At the r2SCAN+U level, normal spinel Ga2CoO4 (temperature: 300) (remark: without scattering by spins) shows a lattice thermal conductivity in its best direction at 300 K by the Boltzmann equation in r2SCAN+U of 24.13 W/(m K), a mean lattice thermal conductivity with one isotope of each element at 300 K by the Boltzmann equation in r2SCAN+U of 24.26 W/(m K), a lattice thermal conductivity along a at 300 K by the Boltzmann equation in r2SCAN+U of 24.13 W/(m K), a lattice thermal conductivity along b at 300 K by the Boltzmann equation in r2SCAN+U of 24.13 W/(m K) and a lattice thermal conductivity along c at 300 K by the Boltzmann equation in r2SCAN+U of 24.13 W/(m K). Experiment gives it a thermal conductivity of 13.4 W/(m K) (spinel, single crystal, 298 K).

According to r2SCAN+U, RuCoSrO5 (space group P2_1/c) (temperature: 300) (remark: without scattering by spins) has a lattice thermal conductivity in its best direction at 300 K by the Boltzmann equation in r2SCAN+U of 6.45 W/(m K), a mean lattice thermal conductivity with one isotope of each element at 300 K by the Boltzmann equation in r2SCAN+U of 4.63 W/(m K), a lattice thermal conductivity along a at 300 K by the Boltzmann equation in r2SCAN+U of 6.39 W/(m K), a lattice thermal conductivity along b at 300 K by the Boltzmann equation in r2SCAN+U of 2.11 W/(m K) and a lattice thermal conductivity along c at 300 K by the Boltzmann equation in r2SCAN+U of 5.35 W/(m K).

According to r2SCAN+U, CaCrF5 (space group C2/c) (temperature: 300) (remark: without scattering by spins) has a lattice thermal conductivity in its best direction at 300 K by the Boltzmann equation in r2SCAN+U of 3.50 W/(m K), a mean lattice thermal conductivity with one isotope of each element at 300 K by the Boltzmann equation in r2SCAN+U of 2.83 W/(m K), a lattice thermal conductivity along a at 300 K by the Boltzmann equation in r2SCAN+U of 3.47 W/(m K), a lattice thermal conductivity along b at 300 K by the Boltzmann equation in r2SCAN+U of 1.88 W/(m K) and a lattice thermal conductivity along c at 300 K by the Boltzmann equation in r2SCAN+U of 3.11 W/(m K).

According to r2SCAN+U, spinel TiMn2O4 (space group Fd-3m) (temperature: 300, grain: 50) (remark: without scattering by spins) has a lattice thermal conductivity in its best direction at 300 K by the Boltzmann equation in r2SCAN+U of 11.06 W/(m K), a mean lattice thermal conductivity with one isotope of each element at 300 K by the Boltzmann equation in r2SCAN+U of 11.07 W/(m K), a lattice thermal conductivity along a at 300 K by the Boltzmann equation in r2SCAN+U of 11.06 W/(m K), a lattice thermal conductivity along b at 300 K by the Boltzmann equation in r2SCAN+U of 11.06 W/(m K) and a lattice thermal conductivity along c at 300 K by the Boltzmann equation in r2SCAN+U of 11.06 W/(m K).

At the r2SCAN+U level, Li2Fe3F8 (space group P4332) (temperature: 300, grain: 20) (remark: without scattering by spins) shows a lattice thermal conductivity in its best direction at 300 K by the Boltzmann equation in r2SCAN+U of 2.87 W/(m K), a mean lattice thermal conductivity with one isotope of each element at 300 K by the Boltzmann equation in r2SCAN+U of 2.87 W/(m K), a lattice thermal conductivity along a at 300 K by the Boltzmann equation in r2SCAN+U of 2.87 W/(m K), a lattice thermal conductivity along b at 300 K by the Boltzmann equation in r2SCAN+U of 2.87 W/(m K) and a lattice thermal conductivity along c at 300 K by the Boltzmann equation in r2SCAN+U of 2.87 W/(m K).

According to r2SCAN+U, monoclinic NiNaO2 (temperature: 300, grain: 20) (remark: without scattering by spins) has a lattice thermal conductivity in its best direction at 300 K by the Boltzmann equation in r2SCAN+U of 29.63 W/(m K), a mean lattice thermal conductivity with one isotope of each element at 300 K by the Boltzmann equation in r2SCAN+U of 17.32 W/(m K), a lattice thermal conductivity along a at 300 K by the Boltzmann equation in r2SCAN+U of 13.10 W/(m K), a lattice thermal conductivity along b at 300 K by the Boltzmann equation in r2SCAN+U of 29.63 W/(m K) and a lattice thermal conductivity along c at 300 K by the Boltzmann equation in r2SCAN+U of 8.58 W/(m K).

At the r2SCAN+U level, VGa2O4 (space group P4_122) (temperature: 300, grain: 50) (remark: without scattering by spins) shows a lattice thermal conductivity in its best direction at 300 K by the Boltzmann equation in r2SCAN+U of 27.20 W/(m K), a mean lattice thermal conductivity with one isotope of each element at 300 K by the Boltzmann equation in r2SCAN+U of 27.00 W/(m K), a lattice thermal conductivity along a at 300 K by the Boltzmann equation in r2SCAN+U of 26.57 W/(m K), a lattice thermal conductivity along b at 300 K by the Boltzmann equation in r2SCAN+U of 26.57 W/(m K) and a lattice thermal conductivity along c at 300 K by the Boltzmann equation in r2SCAN+U of 27.20 W/(m K).

According to r2SCAN+U, VNiLiO4 (space group P4_122) (temperature: 300) (remark: without scattering by spins) has a lattice thermal conductivity in its best direction at 300 K by the Boltzmann equation in r2SCAN+U of 6.49 W/(m K), a mean lattice thermal conductivity with one isotope of each element at 300 K by the Boltzmann equation in r2SCAN+U of 6.41 W/(m K), a lattice thermal conductivity along a at 300 K by the Boltzmann equation in r2SCAN+U of 6.31 W/(m K), a lattice thermal conductivity along b at 300 K by the Boltzmann equation in r2SCAN+U of 6.31 W/(m K) and a lattice thermal conductivity along c at 300 K by the Boltzmann equation in r2SCAN+U of 6.49 W/(m K).

According to r2SCAN+U, kagome-staircase V2Ni3O8 (temperature: 300) (remark: without scattering by spins) has a lattice thermal conductivity in its best direction at 300 K by the Boltzmann equation in r2SCAN+U of 13.94 W/(m K), a mean lattice thermal conductivity with one isotope of each element at 300 K by the Boltzmann equation in r2SCAN+U of 12.58 W/(m K), a lattice thermal conductivity along a at 300 K by the Boltzmann equation in r2SCAN+U of 12.93 W/(m K), a lattice thermal conductivity along b at 300 K by the Boltzmann equation in r2SCAN+U of 10.57 W/(m K) and a lattice thermal conductivity along c at 300 K by the Boltzmann equation in r2SCAN+U of 13.94 W/(m K).

At the r2SCAN+U level, In2Zn3Te6 (space group C2) (temperature: 300) shows a lattice thermal conductivity in its best direction at 300 K by the Boltzmann equation in r2SCAN+U of 3.99 W/(m K), a mean lattice thermal conductivity with one isotope of each element at 300 K by the Boltzmann equation in r2SCAN+U of 3.80 W/(m K), a share of the heat-carrying phonons' scattering that is by four-phonon collisions at 300 K by the Boltzmann equation in r2SCAN+U of 9.9 %, a free path beyond which half of the heat is carried at 300 K by the Boltzmann equation in r2SCAN+U of 92.1 nm, a lattice thermal conductivity along a at 300 K by the Boltzmann equation in r2SCAN+U of 3.88 W/(m K) and a lattice thermal conductivity along b at 300 K by the Boltzmann equation in r2SCAN+U of 3.56 W/(m K).

At the r2SCAN+U level, brannerite-type V2MgO6 (temperature: 300) shows a lattice thermal conductivity in its best direction at 300 K by the Boltzmann equation in r2SCAN+U of 7.72 W/(m K), a mean lattice thermal conductivity with one isotope of each element at 300 K by the Boltzmann equation in r2SCAN+U of 5.43 W/(m K), a share of the heat-carrying phonons' scattering that is by four-phonon collisions at 300 K by the Boltzmann equation in r2SCAN+U of 9.2 %, a free path beyond which half of the heat is carried at 300 K by the Boltzmann equation in r2SCAN+U of 7.3 nm, a lattice thermal conductivity along a at 300 K by the Boltzmann equation in r2SCAN+U of 4.66 W/(m K) and a lattice thermal conductivity along b at 300 K by the Boltzmann equation in r2SCAN+U of 7.72 W/(m K).

According to r2SCAN+U, SnMnZnO4 (space group P4_122) (temperature: 300) (remark: without scattering by spins) has a lattice thermal conductivity in its best direction at 300 K by the Boltzmann equation in r2SCAN+U of 12.26 W/(m K), a mean lattice thermal conductivity with one isotope of each element at 300 K by the Boltzmann equation in r2SCAN+U of 12.15 W/(m K), a lattice thermal conductivity along a at 300 K by the Boltzmann equation in r2SCAN+U of 11.90 W/(m K), a lattice thermal conductivity along b at 300 K by the Boltzmann equation in r2SCAN+U of 11.90 W/(m K) and a lattice thermal conductivity along c at 300 K by the Boltzmann equation in r2SCAN+U of 12.26 W/(m K).

At the r2SCAN+U level, cubic Lu2Ge2O7 (temperature: 300) shows a lattice thermal conductivity in its best direction at 300 K by the Boltzmann equation in r2SCAN+U of 4.17 W/(m K), a mean lattice thermal conductivity with one isotope of each element at 300 K by the Boltzmann equation in r2SCAN+U of 4.18 W/(m K), a share of the heat-carrying phonons' scattering that is by four-phonon collisions at 300 K by the Boltzmann equation in r2SCAN+U of 18.6 %, a free path beyond which half of the heat is carried at 300 K by the Boltzmann equation in r2SCAN+U of 26.8 nm, a lattice thermal conductivity along a at 300 K by the Boltzmann equation in r2SCAN+U of 4.17 W/(m K) and a lattice thermal conductivity along b at 300 K by the Boltzmann equation in r2SCAN+U of 4.17 W/(m K).

At the r2SCAN+U level, CuGd3O6 (space group P-1) (temperature: 300) (remark: without scattering by spins) shows a lattice thermal conductivity in its best direction at 300 K by the Boltzmann equation in r2SCAN+U of 4.13 W/(m K), a mean lattice thermal conductivity with one isotope of each element at 300 K by the Boltzmann equation in r2SCAN+U of 3.79 W/(m K), a lattice thermal conductivity along a at 300 K by the Boltzmann equation in r2SCAN+U of 4.11 W/(m K), a lattice thermal conductivity along b at 300 K by the Boltzmann equation in r2SCAN+U of 4.08 W/(m K) and a lattice thermal conductivity along c at 300 K by the Boltzmann equation in r2SCAN+U of 3.24 W/(m K).

According to r2SCAN+U, Pd3MnO6 (space group P2/m) (temperature: 300) (remark: without scattering by electrons or spins; metallic, and in good metals electrons carry most of the heat; the lattice part leaves out scattering by electrons, so may be too high) has a lattice thermal conductivity in its best direction at 300 K by the Boltzmann equation in r2SCAN+U of 38.18 W/(m K), a mean lattice thermal conductivity with one isotope of each element at 300 K by the Boltzmann equation in r2SCAN+U of 25.75 W/(m K), a lattice thermal conductivity along a at 300 K by the Boltzmann equation in r2SCAN+U of 21.63 W/(m K), a lattice thermal conductivity along b at 300 K by the Boltzmann equation in r2SCAN+U of 38.18 W/(m K) and a lattice thermal conductivity along c at 300 K by the Boltzmann equation in r2SCAN+U of 16.68 W/(m K).

At the r2SCAN+U level, CuHgMn2O6 (space group P1) (temperature: 300) (remark: without scattering by spins) shows a lattice thermal conductivity in its best direction at 300 K by the Boltzmann equation in r2SCAN+U of 3.87 W/(m K), a mean lattice thermal conductivity with one isotope of each element at 300 K by the Boltzmann equation in r2SCAN+U of 3.11 W/(m K), a lattice thermal conductivity along a at 300 K by the Boltzmann equation in r2SCAN+U of 2.62 W/(m K), a lattice thermal conductivity along b at 300 K by the Boltzmann equation in r2SCAN+U of 2.56 W/(m K) and a lattice thermal conductivity along c at 300 K by the Boltzmann equation in r2SCAN+U of 2.04 W/(m K).

According to r2SCAN+U, GeV2O6 (space group P4_2/mnm) (temperature: 300) (remark: without scattering by spins) has a lattice thermal conductivity in its best direction at 300 K by the Boltzmann equation in r2SCAN+U of 13.73 W/(m K), a mean lattice thermal conductivity with one isotope of each element at 300 K by the Boltzmann equation in r2SCAN+U of 12.32 W/(m K), a lattice thermal conductivity along a at 300 K by the Boltzmann equation in r2SCAN+U of 11.35 W/(m K), a lattice thermal conductivity along b at 300 K by the Boltzmann equation in r2SCAN+U of 11.35 W/(m K) and a lattice thermal conductivity along c at 300 K by the Boltzmann equation in r2SCAN+U of 13.73 W/(m K).

At the r2SCAN+U level, MgNi4O8 (space group R-3m) (temperature: 300) (remark: without scattering by spins) shows a lattice thermal conductivity in its best direction at 300 K by the Boltzmann equation in r2SCAN+U of 39.49 W/(m K), a mean lattice thermal conductivity with one isotope of each element at 300 K by the Boltzmann equation in r2SCAN+U of 32.59 W/(m K), a lattice thermal conductivity along a at 300 K by the Boltzmann equation in r2SCAN+U of 39.49 W/(m K), a lattice thermal conductivity along b at 300 K by the Boltzmann equation in r2SCAN+U of 39.49 W/(m K) and a lattice thermal conductivity along c at 300 K by the Boltzmann equation in r2SCAN+U of 15.13 W/(m K).

According to r2SCAN+U, ilmenite-type MnNiO3 (space group R-3) (temperature: 300) (remark: without scattering by spins) has a lattice thermal conductivity in its best direction at 300 K by the Boltzmann equation in r2SCAN+U of 26.05 W/(m K), a mean lattice thermal conductivity with one isotope of each element at 300 K by the Boltzmann equation in r2SCAN+U of 25.54 W/(m K), a lattice thermal conductivity along a at 300 K by the Boltzmann equation in r2SCAN+U of 26.05 W/(m K), a lattice thermal conductivity along b at 300 K by the Boltzmann equation in r2SCAN+U of 26.05 W/(m K) and a lattice thermal conductivity along c at 300 K by the Boltzmann equation in r2SCAN+U of 23.18 W/(m K).

At the r2SCAN+U level, Cu3SiO5 (space group C2/m) (temperature: 300) (remark: without scattering by spins) shows a lattice thermal conductivity in its best direction at 300 K by the Boltzmann equation in r2SCAN+U of 7.11 W/(m K), a mean lattice thermal conductivity with one isotope of each element at 300 K by the Boltzmann equation in r2SCAN+U of 4.37 W/(m K), a lattice thermal conductivity along a at 300 K by the Boltzmann equation in r2SCAN+U of 4.35 W/(m K), a lattice thermal conductivity along b at 300 K by the Boltzmann equation in r2SCAN+U of 3.37 W/(m K) and a lattice thermal conductivity along c at 300 K by the Boltzmann equation in r2SCAN+U of 6.86 W/(m K).

At the r2SCAN+U level, V2CrRbO7 (space group P2_1/c) (temperature: 300) (remark: without scattering by spins) shows a lattice thermal conductivity in its best direction at 300 K by the Boltzmann equation in r2SCAN+U of 1.89 W/(m K), a mean lattice thermal conductivity with one isotope of each element at 300 K by the Boltzmann equation in r2SCAN+U of 1.58 W/(m K), a lattice thermal conductivity along a at 300 K by the Boltzmann equation in r2SCAN+U of 1.41 W/(m K), a lattice thermal conductivity along b at 300 K by the Boltzmann equation in r2SCAN+U of 1.46 W/(m K) and a lattice thermal conductivity along c at 300 K by the Boltzmann equation in r2SCAN+U of 1.89 W/(m K).

At the r2SCAN+U+rVV10 level, CuPbAsO4 (space group P-1) shows a lattice thermal conductivity in its best direction at 300 K by the Boltzmann equation in r2SCAN+U of 2.60 W/(m K).

At the r2SCAN+U level, CoSm2BaO5 (space group Imm2) (temperature: 300) (remark: without scattering by spins) shows a lattice thermal conductivity in its best direction at 300 K by the Boltzmann equation in r2SCAN+U of 2.76 W/(m K), a mean lattice thermal conductivity with one isotope of each element at 300 K by the Boltzmann equation in r2SCAN+U of 2.12 W/(m K), a lattice thermal conductivity along a at 300 K by the Boltzmann equation in r2SCAN+U of 2.76 W/(m K), a lattice thermal conductivity along b at 300 K by the Boltzmann equation in r2SCAN+U of 1.53 W/(m K) and a lattice thermal conductivity along c at 300 K by the Boltzmann equation in r2SCAN+U of 2.06 W/(m K).

According to r2SCAN+U, ZnFeF4 (space group P2/c) (temperature: 300, grain: 20) (remark: without scattering by spins) has a lattice thermal conductivity in its best direction at 300 K by the Boltzmann equation in r2SCAN+U of 2.83 W/(m K), a mean lattice thermal conductivity with one isotope of each element at 300 K by the Boltzmann equation in r2SCAN+U of 2.70 W/(m K), a lattice thermal conductivity along a at 300 K by the Boltzmann equation in r2SCAN+U of 2.80 W/(m K), a lattice thermal conductivity along b at 300 K by the Boltzmann equation in r2SCAN+U of 2.73 W/(m K) and a lattice thermal conductivity along c at 300 K by the Boltzmann equation in r2SCAN+U of 2.56 W/(m K).